Simulation summary

At the HSE06 hybrid DFT level, K2TlCl3 (Immm) shows a theoretical bandgap of 4.91 eV.
According to PBE0, Cs2Rb2OAt2 (I4/mmm) has an incompressibility of 10 GPa.